ωB97M-V//ωB97X-D3(BJ) predicts that the reaction CFClI⁺(g) → CFCl(g) + I⁺(g) (remark: not checked against measurements) has a ΔE of dissociation at 0 K of 3.59 eV.
r2SCAN+rVV10 gives the reaction Si-OH + HCl → Si-Cl + H2O of one molecule with one Si-OH bond in amorphous SiO<sub>2</sub> containing one OH for every six silicon atoms (simulated as Si<sub>36</sub>O<sub>75</sub>H<sub>6</sub>) (at one 1.62 Å bond picked as typical, with the attacked Si bonded to 4 O, and the leaving O to 1 H and 1 Si at an angle of 115° to the bond, with the molecule beside it, before it reacts) (remark: the glass is a bond-switching model) a QTAIM charge of the attacked Si center of 3.27 e, a QTAIM charge of the leaving O atom of -1.46 e, a QTAIM charge of the molecule's Cl atom of -0.42 e and an AIM charge on the hydrogen atom being transferred of 0.40 e.
ωB97X-D3(BJ) predicts that gaseous MoCl4(NEt2)⁻ (triplet, anion of: tetrachloro(diethylamido)molybdenum) has a highest Hirshfeld spin population among the chlorine atoms of 0.10 and a Hirshfeld spin on the diethylamide ligand of 0.01.
r²SCAN predicts that an O atom (bonded to 3 In and 1 Ga; 3.04 Å from the defect) at an O vacancy (charge +2; the missing O was bonded to 1 In and 2 Ga; nearest metals Ga at 2.1 Å, In at 2.4 Å, Ga at 2.6 Å, In at 3.3 Å and In at 3.3 Å) in In-Ga-O in the amorphous phase (In:Ga at. ratio 2:1) (remark: such values missed their lab check; a learned potential made the glass; the sign means little, as η is near 1) has a ¹⁷O quadrupolar coupling constant C_Q of -2.32 MHz and an asymmetry parameter of the nuclear quadrupole interaction of 0.94.